First-principles data

Compound  Case  Method  Remark  Result
near-interface V_O at the 4H-SiC(11-20)/SiO2 interface  distance to interface 2 = 4.0 Å, in a-SiO2, Si coordination number 2  r²SCAN  one site in one model; one charge is only metastable; not converged with the cell's size; the same calculation in HSE06 missed its lab check  thermodynamic charge-state transition energy (+1/0) measured from the valence band top of 4H-SiC -0.03 eV
amorphous MoO3 with 4.1 OH per nm² (a model of molybdenum's native oxide)  MoO2Cl2 adsorbed on a full inhibitor layer of butylphosphonic acid (bound by BuPO3H2 + OH* → PC4H10O3* + H2O; 3.4 per nm²), 1.46 nm² cell  r2SCAN+rVV10  one patch of a glass that a learned potential made  minimum interatomic distance between Mo of the adsorbed molecule and O of the inhibitor layer 2.39 Å; h(Mo) of the precursor above the uppermost heavy atom of the unperturbed layer -1.1 Å; sum of the Bader net atomic charges over the adsorbed molecule -0.05 e
orthorhombic (Pca2_1) Hf0.5Zr0.5O2(001) ferroelectric capacitor with W(110) electrodes at zero bias  8 cation planes thick, ordered alloy, bcc W strained to fit the film, abrupt single-domain model, polarization counted from cubic fluorite, with Y in place of all the outermost cations and 1/2 O removed for each outermost cation at its top interface, polarized toward the top interface, planes counted from the interface that the polarization points away from  r2SCAN+rVV10  not checked against measurements  layer-resolved density of states at E_F for cation layer 1 0.12 per eV per cation; layer-resolved density of states at E_F for cation layer 2 0.0076 per eV per cation; layer-resolved density of states at E_F for cation layer 3 0.00044 per eV per cation; layer-resolved density of states at E_F for cation layer 4 4.5e-05 per eV per cation; layer-resolved density of states at E_F for cation layer 5 7.1e-05 per eV per cation; layer-resolved density of states at E_F for cation layer 6 0.00096 per eV per cation
amorphous In-Ga-Zn oxide (In:Ga:Zn = 1:3:6)  In atom (bonded to 5 O; 2.79 Å from the defect) at interstitial H (charge +1; as a hydroxyl; nearest metals Zn at 2.5 Å, In at 2.5 Å, Zn at 2.8 Å, In at 2.8 Å and Zn at 2.8 Å)  HSE06 on r2SCAN geometries  such values missed their lab check, which had only other elements; a learned potential made the glass  C_Q(¹¹⁵In) 141 MHz
an extra Cl atom in amorphous Ti42Si8N50  mean over cells, without zero-point energy  RPBE on rescaled r2SCAN geometries  not checked against measurements; the glass itself settled at a saddle, which makes this unsure; for H in metallic glasses such barriers are mostly above the measured ones; a learned potential made the glass  per-atom permeation barrier relative to gaseous Cl2 2.25 eV
Si(100)-(2×1) with one OH and one H coadsorbed on each dimer in a non-alternating arrangement along the row  O atom (in CO2; bonded to C) of reacted CO2 (inserted into a surface Si-Si bond), coverage = 0.85/nm2  r2SCAN on r2SCAN+rVV10 geometries  other products may be lower  ground-state q_Bader(O) -1.19 e
gaseous As(OMe)  name: methoxoarsenic  binary-encounter-Bethe (BEB) theory on Hartree-Fock orbitals with an ωB97M-V threshold  not checked against measurements  σ_ion (total, electron impact, 10 eV) 0.300 Å²; σ_ion (total, electron impact, 12 eV) 0.758 Å²; σ_ion (total, electron impact, 15 eV) 1.64 Å²; σ_ion (total, electron impact, 20 eV) 3.26 Å²; σ_ion (total, electron impact, 30 eV) 5.69 Å²; σ_ion (total, electron impact, 50 eV) 7.61 Å²
amorphous indium gallium zinc oxide with an atomic ratio of In:Ga:Zn = 5:1:6  Zn atom (neighbours O at 1.94, 1.97, 1.97 and 2.10 Å; nearest metal In at 3.05 Å; 2.45 Å from the defect) at interstitial H (charge +1; as a hydroxyl; nearest metals Zn at 2.3 Å, Zn at 2.5 Å, In at 2.5 Å, In at 2.7 Å and In at 2.9 Å)  HSE06 ΔSCF on r2SCAN geometries  not checked against measurements; a learned potential made the glass; without the cell's charged background, about 0.2 eV higher per unit of positive charge  Zn 2p BE shift vs. mean Zn BE of the defect-free film 0.66 eV
the gas-phase dissociation BMeF2 → BF2 + CH3  -  B2GP-PLYP-D3(BJ)//ωB97X-D3(BJ)  not checked against measurements  bond dissociation energy at 0 K 4.59 eV
α-cristobalite SiO2(101) surface with 4.9 single silanol groups per nm²  band of the rock of CH3 bonded to N (the 3rd highest in wavenumber of 3 such; 4 modes per cell) at the reacting site before the step O-Hf(C5H5)(NMe2)2* → O-HfH(C5H5)(NMe2)* + MeN=CH2 (earlier: HfCp(NMe2)3 binds at O-H and loses NMe2 as HNMe2), cell area 1.6 nm²  rev-vdW-DF2  not checked against measurements  surface-normal component of the infrared intensity per cell 18 km/mol
H interstitial in amorphous In-Ga-Zn-O (In:Ga:Zn = 3:1:1)  mean over 4 sites with 1 In + 1 Ga around the site, Fermi level at the conduction band minimum, against ½H2  HSE06  a learned potential made the glass; not checked against measurements  ΔE_f for q = -1, considering only hydridic H for q = -1 1.42 eV
HfOF2 (amorphous)  top Hf atom (originally bonded to 6 F) carrying 1 Br (the surface has 1 F fewer), 1.39 nm² surface cell  r2SCAN+rVV10  one site of one small amorphous model  Bader charge on Hf 2.78 e; outward relaxation of the Hf atom 0.04 Å; bond length from the Hf atom to its nearest bonded surface atom 2.01 Å; number of bonds anchoring the hafnium atom to the surface that remain 5
amorphous HfO2 film surface with an areal OH density of 6.7/nm²  dimethylbis(methylcyclopentadienyl)hafnium adsorbed on a full inhibitor layer of (dimethylamino)trimethylsilane (bound by SiMe3(NMe2) + H* → SiC3H9* + C2H7N; 2.5 per nm²), 1.19 nm² supercell  r2SCAN+rVV10  not checked against measurements; one patch of a glass that a learned potential made  ΔE_ads for the molecularly adsorbed state (negative = stable) -0.75 eV
Cu-for-W substitution in a freestanding 2H-phase WSe2 monolayer  -  rev-vdW-DF2  a lower bound, as the guest's own compounds aren't counted; not checked against measurements  formation energy of the neutral defect, W-rich, relative to face-centred cubic Cu 4.51 eV; formation energy of the neutral defect, Se-rich, relative to face-centred cubic Cu 3.03 eV
theta-CuAl2  W-on-Cu substitution  RPBE  not checked against measurements  lowest principal elastic dipole moment (positive sign: defect expands the lattice) 4.8 eV; median of the three elastic dipole tensor eigenvalues (positive when the crystal tends to expand) 6.0 eV; elastic dipole tensor, max. principal value (> 0 for expansion) 6.0 eV
amorphous In-Zn oxide (In:Zn = 1:2)  O atom (bonded to 2 In and 2 Zn; 3.66 Å from the defect) at an O vacancy holding one H (charge +1; as H on metal; the missing O was bonded to 1 In and 3 Zn; nearest metals Zn at 1.6 Å, Zn at 2.3 Å, In at 2.3 Å, Zn at 2.9 Å and Zn at 3.6 Å)  r²SCAN  such values missed their lab check; a learned potential made the glass; includes a lasting rearrangement of the glass  ¹⁷O quadrupole coupling constant (C_Q) -2.72 MHz; η (EFG) 0.50